DFT results

Calculations on lithium barium orthosilicate [P63cm] with r2SCAN yield a reaction energy for SiO2(s) release of 2.08 eV per formula unit of SiO₂.
With r2SCAN, we obtain for O4 Ra2 Si1 [P-3m1] (remark: the crystal is unstable) a reaction energy for SiO2(s) release of 1.03 eV per formula unit of SiO₂.